{"formula": "layer of atomic fluorine on the (111) surface of rhodium", "case": "5.3 F atoms/nm²", "xc": "rev-vdW-DF2", "remark": "this method missed its lab check on pure metals", "E_ads per F atom vs. gas-phase HF − ½ H2, negative when exothermic [eV]": 0.08}
{"formula": "clean Cu(110) surface", "case": "Co atom (in C6H5CoO; bonded to 6 C, and to 4 Cu of the surface) of the adsorbed product of the step CoCp(CO)2 → Co(C5H5)(CO)* + CO*, coverage 0.93 per nm²", "xc": "r²SCAN on r²SCAN+rVV10 geometries", "remark": "the product may have lower forms", "Bader charge on Co in the ground state [e]": 0.41, "Bader charge on Co in the core-hole state, including the charge of the hole [e]": 0.33, "Bader electrons gained by the adsorbate upon core-hole creation (overestimates the charge transfer)": 0.95}
{"formula": "Al2SbAs", "sg": "P-4m2", "case": "tellurium atom occupying an antimony lattice site (TeSb), an ordered alloy", "xc": "r²SCAN+rVV10 with HSE06 band edges", "remark": "this method missed its lab check", "highest stable charge state [e]": 1, "minimum stable charge q_min [e]": 0.00}
{"formula": "(B + F)-doped rutile TiO2 (16-f.u. cell, 1 Ti replaced with B, 1 O replaced with F)", "case": "lowest arrangement found, stress-free, space group P1", "xc": "r²SCAN+rVV10", "remark": "not checked against measurements; the rutile cell can't hold a distortion that may lower it", "effective co-ordination number of boron": 3, "max. B displacement from ideal site [Å]": 1.13, "max. O displacement from ideal site [Å]": 0.31, "max. F displacement from ideal site [Å]": 0.21}
{"formula": "the reaction Mo(CO)6* → Mo(CO)5* + CO* on Mo/Si-terminated tetragonal MoSi2(110)", "xc": "RPBE//rev-vdW-DF2", "remark": "DFT didn't follow the whole path; the saddle is mainly another motion than the bond's breaking; the reactant is unbound in this method, so this means little", "activation barrier relative to the adsorbed reactant [eV]": 0.31}
{"formula": "gaseous P(SMe)3", "case": "name: tris(methanethiolato)phosphine", "xc": "ωB97X-D3(BJ)", "ZPVE [eV]": 3.275}
{"formula": "InGaZnO4", "sg": "P2/m", "case": "Al on Ga's site next to interstitial F, with its cations ordered, net spin 1 μB at charge 0 and 0 μB at charge -1", "xc": "HISS", "remark": "the carrier changes its orbital on the way; such barriers missed their lab check, and real ones can be far lower", "classical barrier for electron capture at charge state 0 (configuration-coordinate diagram) [eV]": 0.18, "E_b (Marcus), electron capture, q = 0 [eV]": 0.19, "Marcus barrier for hole capture in charge state -1 [eV]": 0.00}
{"formula": "an extra Ar atom in amorphous Ta2N", "case": "in one cell, at the highest saddle of the easiest endless path, with nearby atoms Ta 2.42, Ta 2.44, Ta 2.51, N 2.58, N 2.59, N 2.61, Ta 2.72, Ta 3.01, Ta 3.01 Å away", "xc": "DFT-r2SCAN", "remark": "a learned potential made the glass", "QTAIM charge on Ar [e]": -0.29, "approximate V̄_Ar per atom [Å^3]": 25.4, "Δr_max over all host atoms (found for Ta) [Å]": 0.65}
{"formula": "HCOOH* → CHOH* + O* on Mo(110) already carrying 1.7 × 10¹⁴ (CH3)3CN/cm²", "case": "1.75 nm² cell", "xc": "r²SCAN+rVV10//rev-vdW-DF2", "remark": "the same calculation in rev-vdW-DF2 missed its lab check on clean surfaces' barriers; any barrier to entering the layer is left out", "transition-state level on the energy profile, with the gas-phase reactant as zero [eV]": -1.56}
{"formula": "amorphous In-Zn oxide (In:Zn = 1:3)", "case": "O atom (bonded to 2 In and 2 Zn; 3.28 Å from the defect) at an O vacancy with one H 2.5 Å away (charge -1; as H on metal; the missing O was bonded to 1 In and 3 Zn; the metals nearest to the vacant site are Zn at 1.5 Å, Zn at 1.7 Å, In at 2.1 Å, Zn at 2.1 Å and Zn at 3.1 Å)", "xc": "LAK on r²SCAN geometries", "remark": "such values missed their lab check; a learned potential made the glass; it may ionize in a larger cell; metals trap two of the electrons, and in HSE06 such forms are almost never as stable as charge +1", "¹⁷O C_Q [MHz]": -2.96}
{"formula": "thermally activated (plasma-free) ALD of Ti5Si3 on Ti5Si3(0001) exposing both Si and Ti, half-cycles in the order TiF4, SiH3N(CH3)2", "case": "doses: 10 Pa for 2 s then 100 Pa for 10 s, with 5 s purges", "xc": "a mean-field microkinetic model on r²SCAN+rVV10//rev-vdW-DF2 (worse than guessing on published processes)", "remark": "this model missed its lab check; some by-products' volatility is assumed; no growth of Ti5Si3; that may be false, as this functional puts deposition too far uphill", "net growth per cycle of silicon at a deposition temperature of 200 °C [atoms/nm²]": 0.00, "net growth per cycle of titanium at a deposition temperature of 200 °C [atoms/nm²]": 0.00}
{"formula": "low-cristobalite SiO2(101) (single-silanol coverage: 4.9 nm⁻²)", "case": "band of the Si-O stretch of OH bonded to Si (mixed with the motion of the slab's own bonds; the higher in wavenumber of 2 such; one mode per cell) at the reacting site after the step Ge-O-H* + HfCl4 → Ge-O-HfCl3* + HCl (earlier: GeCl4 binds at O-H and loses Cl as HCl, then H2O replaces the grafted group's Cl with OH, releasing HCl (three times)), 1.6 nm² cell", "xc": "r²SCAN+rVV10", "remark": "the product may have lower forms", "average length of the bonds undergoing the stretching vibration [Å]": 1.613, "Cartesian force constant of the bonded pair projected onto the bond axis [eV/Å²]": 29.5, "relative contribution of the named vibration to the band [%]": 77}
{"formula": "θ-Al2O3", "case": "vacant aluminum site neighboring a nitrogen atom occupying an oxygen lattice site (VAl–NO), charge 0, spin 1, on the Al site with 4 O at a mean 1.77 Å and the O site with 3 Al at a mean 1.83 Å, about Cs symmetry, nucleus: Al with 6 O at 1.84 to 2.02 Å, 2.64 Å from the atom with the most spin, mean of 2 alike", "xc": "DFT-HSE06", "²⁷Al quadrupolar coupling constant [MHz]": 3.70, "asymmetry parameter of the electric-field-gradient (EFG) tensor": 0.75, "spin-up minus spin-down electron count in the atom's Voronoi cell [electrons]": 0.013, "integrated s spin density inside the atomic PAW sphere [electrons]": 0.005, "N_p↑ − N_p↓ in the atom's PAW sphere [electrons]": 0.006, "d-orbital spin population in the atom's PAW sphere [electrons]": 0.003}
{"formula": "the aqueous cleavage of the Ga-Sb bond of Ga(OH)2(H2O)-SbH2 (a cluster model of GaSb) by HBr", "case": "3 further explicit waters, etchant at 1 mol/L, its parts already together, a path on which the metal first binds the new group", "xc": "LC-ωPBE-D3(BJ)/SMD//B3LYP-D4", "remark": "this method missed its lab check; includes the metal's uptake of water; the metal may hold too few waters", "ΔG of the reactant complex vs. separated reactants (25 °C) [kJ mol⁻¹]": -29.4, "ΔG_TS1 relative to the sum of the isolated reactants (Ga–Br bond making, T = 25 °C) [kJ mol⁻¹]": -10.9, "ΔG for forming the first intermediate, with the bond unbroken and a new non-water ligand on the metal, from the separate reactants at 25 °C [kJ mol⁻¹]": -49.9, "G(TS2) − G(separated reactants) for H transfer at 25 °C [kJ mol⁻¹]": 43.5, "Gibbs energy of the 2nd intermediate with respect to the infinitely separated reactants at 25 °C (bond retained, new group other than water coordinated to the metal) [kJ mol⁻¹]": 3.7, "ΔG‡ for Ga-Sb bond cleavage via TS3 measured from the separated reactants at 25 °C [kJ mol⁻¹]": 21.8}
{"formula": "F-terminated Si(100)-(2×1) (one F per dimer atom)", "case": "etch step (*Si)2(*SiF)Si• + SF4(g) → (*Si)2(*SiF)SiF + SF3(g) (the dangling bond taking F from SF4), 1.18 nm² cell", "xc": "HSE06-D3(BJ)//r²SCAN+rVV10", "remark": "a structure isn't fully relaxed; its k-points omit Γ, so the gap may be too wide", "computed gap between the highest occupied and lowest unoccupied levels of the thin slab, surface states included, after the step and loss of any gaseous product [eV]": 1.88, "E_HOMO − E_vac of the slab (after the step, any gaseous product desorbed) [eV]": -7.14, "vacuum-aligned lowest unoccupied level of the product slab, free of gaseous products [eV]": -5.25}
{"formula": "amorphous InZnO_x (In/Zn = 5/1)", "case": "In atom (bonded to 6 O; 3.06 Å from the defect) at interstitial H (charge +1; as a hydroxyl; nearest metals Zn at 2.5 Å, In at 2.6 Å, In at 2.7 Å, In at 2.9 Å and In at 3.1 Å)", "xc": "HSE06 on r²SCAN geometries", "remark": "such values missed their lab check, which had only other elements; a learned potential made the glass", "¹¹⁵In quadrupole coupling C_Q (eQV_zz/h) [MHz]": -150}
{"formula": "beta-Si3N4", "sg": "P63/m", "case": "C on N's site next to Si on N's site, charge -1, spin 1/2, on the N site with 3 Si at a mean 1.73 Å and the N site with 3 Si at a mean 1.73 Å, about C1 symmetry, nucleus: Si with 3 N at 1.73 to 1.76 Å and 1 Si at 2.11 Å, with the most spin", "xc": "DFT-HSE06", "remark": "this charge is never the stable one", "spin-up minus spin-down electron count in the atom's Voronoi cell [electrons]": 0.201, "integrated s spin density inside the atomic PAW sphere [electrons]": 0.011, "N_p↑ − N_p↓ in the atom's PAW sphere [electrons]": 0.031, "d-orbital spin population in the atom's PAW sphere [electrons]": 0.036}
{"formula": "Co_i in amorphous Nb2O5", "case": "Fermi level at mid-gap", "xc": "r²SCAN+rVV10 on r²SCAN geometries", "remark": "not checked against measurements; a learned potential made the glass", "ground-state charge state [e]": 2}
{"formula": "amorphous In-Ga-Zn-O (In:Ga:Zn = 3:2:1)", "case": "O atom (bonded to 2 In and 1 Ga; to 3 In and 1 Ga without the defect; 3.31 Å from the defect) at an O vacancy with one H 2.8 Å away (charge -1; as H on metal; the missing O was bonded to 4 In; the metals nearest to the vacant site are In at 1.7 Å, In at 2.0 Å, In at 2.2 Å, In at 2.4 Å and Ga at 3.4 Å)", "xc": "LAK on r²SCAN geometries", "remark": "such values missed their lab check; a learned potential made the glass; it may ionize in a larger cell; metals trap two of the electrons, and in HSE06 such forms are almost never as stable as charge +1; the sign means little, as η is near 1", "¹⁷O C_Q [MHz]": -2.61}
{"formula": "[Sb(C4H4O6)(OH)4]⁻ dissolved in water", "case": "octahedral, singlet, ligand bound by 1 alcohol O and 1 carboxyl O, protonated at alcohol O and carboxyl O; ligand, in any protonation state: L-tartrate", "xc": "ωB97M-V/SMD//B3LYP-D4 with no outer waters", "bond order (Wiberg) of Sb with the ligand's alcohol O": 0.54, "WBI(Sb–O_carboxyl)": 0.40, "smallest Wiberg bond order among the Sb–OH bonds": 0.55, "maximum antimony–hydroxide bond order (Wiberg)": 0.62}
{"formula": "amorphous In-Ga-Zn-O (In:Ga:Zn = 2:3:1)", "case": "O atom (bonded to 4 In; 2.73 Å from the defect) at interstitial H (charge -1; as H on metal; nearest metals In at 1.8 Å, In at 2.1 Å, Ga at 2.7 Å, Ga at 2.8 Å and In at 3.2 Å)", "xc": "DFT-r2SCAN", "remark": "such values missed their lab check; a learned potential made the glass; the structure isn't a minimum in HSE06; usually not the lowest form at this charge; includes a lasting rearrangement of the glass", "¹⁷O C_Q [MHz]": 1.18, "EFG tensor asymmetry": 0.81}
{"formula": "amorphous In-Ga-Zn-O (In:Ga:Zn = 5:1:6)", "case": "nearest metal to an H on metal at an O vacancy holding one H (charge -1; with two electrons trapped on metals)", "xc": "HSE06 on r²SCAN geometries", "remark": "such values missed their lab check, which had only other elements; a learned potential made the glass; most sites may ionize in a larger cell; some sites include a lasting rearrangement of the glass; most sites are probably less stable than at charge +1", "¹¹⁵In C_Q magnitude (mean of 8 In sites) [MHz]": 261, "magnitude of the ¹¹⁵In NQCC C_Q, lowest of 8 In-occupied sites [MHz]": 130, "upper end of the range of ¹¹⁵In C_Q magnitudes at 8 indium sites [MHz]": 361, "variability (1 SD) in the magnitude of the ¹¹⁵In QCC (C_Q) across 8 In-occupied sites [MHz]": 86}
{"formula": "amorphous InGaO_x (In/Ga = 1/2)", "case": "O atom (bonded to 1 In and 2 Ga; 2.89 Å from the defect) at interstitial H (charge -1; as a hydroxyl; nearest metals Ga at 2.5 Å, In at 2.6 Å, Ga at 2.8 Å, In at 2.9 Å and Ga at 2.9 Å)", "xc": "DFT-r2SCAN", "remark": "not checked against measurements; a learned potential made the glass; metals trap two of the electrons, and in HSE06 such forms are almost never as stable as charge +1; includes a lasting rearrangement of the glass; without the cell's charged background, about 0.2 eV higher per unit of positive charge; with the core hole its sign may differ", "O 1s binding energy shift in the initial-state approximation, relative to the O mean in the pristine film [eV]": -0.03, "O 1s binding energy shift without final-state effects, relative to the same atom in the absence of the defect [eV]": -0.07}
{"formula": "zinc-blende InP", "sg": "F-43m", "case": "C on P's site next to Cd on In's site, charge -1, spin 1/2, about C3v symmetry, nucleus: In with 4 P at 2.56 to 2.57 Å, 6.24 Å from the atom with the most spin, mean of 3 alike", "xc": "DFT-HSE06", "spin-up minus spin-down electron count in the atom's Voronoi cell [electrons]": 0.004, "N_p↑ − N_p↓ in the atom's PAW sphere [electrons]": 0.004, "d-orbital spin population in the atom's PAW sphere [electrons]": 0.001}
{"formula": "monoclinic HfO2", "case": "vacant oxygen site neighboring a zirconium atom occupying a hafnium lattice site (VO–ZrHf), charge -1, spin 1/2, on the O site with 4 Hf at a mean 2.20 Å, about C1 symmetry, nucleus: Hf with 7 O at 2.04 to 2.25 Å, 5.74 Å from the atom with the most spin", "xc": "DD-PBE0 on HSE06 geometries", "remark": "hardly checked against measurements for such a metal; the orbital term is left out, and may be large; the isotropic part lacks core polarization", "¹⁷⁷Hf Fermi contact hyperfine interaction [MHz]": 16.6, "¹⁷⁷Hf anisotropic hyperfine parameter b (A∥ = a + 2b) [MHz]": -0.37}
{"formula": "HfZrO4", "sg": "Pc", "case": "yttrium atom occupying a zirconium lattice site neighboring a fluorine atom occupying an oxygen lattice site (YZr–FO), polar orthorhombic phase, Hf and Zr in alternate (001) planes, charge -1, spin 1/2, on the O site with 1 Hf and 2 Zr at a mean 2.11 Å, about C1 symmetry, nucleus: O with 2 Hf at 2.14 to 2.18 Å and 2 Zr at 2.14 to 2.18 Å, 2.18 Å from the atom with the most spin", "xc": "DD-PBE0 on HSE06 geometries", "remark": "this charge is never the stable one", "¹⁷O A_iso [MHz]": -1.86, "¹⁷O anisotropic HFCC A_aniso (A∥ = A_iso + 2A_aniso) [MHz]": -6.48, "C_Q(¹⁷O) [MHz]": -0.80, "spin-up minus spin-down electron count in the atom's Voronoi cell [electrons]": 0.078}
{"formula": "gas-phase ligand exchange between WHBr4 and AlH3 to form WH2Br3 and AlH2Br", "xc": "CCSD(T)//ωB97X-D3(BJ)", "remark": "not checked against measurements; strong spin-orbit coupling is left out", "reaction enthalpy ΔH_r (298 K) [kJ mol⁻¹]": -82.9}
{"formula": "structurally distorted (100)-oriented cubic TaN with a bare surface", "case": "surface Ta atom (bonded to 5 N, and to Cl and Mo of the adsorbate; 0.4 Å below the adsorbate-free surface's top heavy atom; one of 2 alike) beside intact adsorbed MoCl5, coverage 0.65 per nm²", "xc": "r²SCAN+rVV10", "remark": "the thin slab distorts; the surface is metastable, as it has a lower form; may be in another magnetic state", "minimum Ta–N bond length [Å]": 2.22, "maximum Ta–N bond length [Å]": 2.34, "surface–adsorbate Ta–Cl bond length [Å]": 2.41, "surface–adsorbate Ta–Mo bond length [Å]": 2.76}
{"formula": "GeSe glass", "case": "reaction Ge-Ge + HCl → Ge-Cl + H-Ge of one molecule with one Ge-Ge bond, at one 2.47 Å bond picked as typical, with the attacked Ge bonded to 2 Se and 2 Ge, and the leaving Ge to 2 Se and 2 Ge at angles of 91°, 102° and 151° to the bond, with the molecule beside it, before it reacts", "xc": "r²SCAN+rVV10", "remark": "a learned potential made the glass", "net Bader charge of the germanium atom under attack [e]": 0.53, "Bader charge on the leaving Ge atom [e]": 0.52, "net Bader charge on the reacting molecule's Cl [e]": -0.37, "Bader effective charge of the H atom that undergoes transfer [e]": 0.30}
{"formula": "triethylgallium adsorbed on clean Ni(111)", "case": "coverage 1.20 per nm², intact", "xc": "r²SCAN+rVV10", "remark": "at best metastable, as a reacted form is lower in r2SCAN+rVV10", "deformation energy of the surface [eV]": 0.21, "energy cost of distorting the adsorbate from its free geometry to its adsorbed geometry [eV]": 1.03, "E_int between the deformed adsorbate and surface [eV]": -2.95, "non-local dispersion part of the adsorption energy [eV]": -0.82}
{"formula": "4H-SiC", "sg": "P63mc", "case": "P on Si's site next to a vacancy of Si, on the hexagonal site of Si and the quasi-cubic site of Si, net spin 2 μB at charge -1 and 1 μB at charge -2", "xc": "HISS + one-dimensional multiphonon theory with HSE06 coupling", "remark": "from an extrapolated curve; such values missed their lab check badly, and real capture can be far faster", "direct multiphonon electron capture cross-section at 300 K, charge state -1 [cm²]": 9.2e-21}
{"formula": "ZnSe (F-43m) with Ga on 3.12% of the Zn sites (6.9×10²⁰ cm⁻³)", "case": "periodic array of neutral dopants, at the undoped r2SCAN lattice, no spin-orbit coupling", "xc": "TASK on r²SCAN geometries", "remark": "not checked against measurements; its carriers are neither clearly free nor bound", "computed mean energy of the majority-spin Ga s level in the gap above the valence band edge [eV]": 2.46, "computed onset of the majority-spin Ga s-derived gap state above the VBM [eV]": 2.24, "computed maximum energy of the majority-spin Ga s-derived gap states above the VBM [eV]": 2.51, "occupation of the Ga s level in the gap, majority spin [%]": 100, "share on Ga of the majority-spin Ga s level in the gap [%]": 37}